Simulation summary

We ran rev-vdW-DF2//r²SCAN+rVV10 on the reaction Y* + SnCl4(g) → [1 Sn in Y's place, with 1 Cl adsorbed]* + YCl3(g) at a top Y atom (originally bonded to 5 O) on adsorbate-free Y$_2$O$_3$(111) (bixbyite) (periodic surface cell, 1.94 nm² in area) (remark: not checked against measurements) and found that its conversion reaction energy is -0.38 eV.
We ran r²SCAN on HSE06 geometries on Ta on Al's site in wurtzite AlN (space group P63mc) (charge 0, spin 1, about C3v symmetry, nucleus: Al with 4 N at 1.86 to 1.90 Å, 3.19 Å from the atom with the most spin, mean of 6 alike) and found that its ²⁷Al C$_Q$ is -1.84 MHz and its N↑ − N↓ in the atom's Voronoi cell is 0.014 electrons.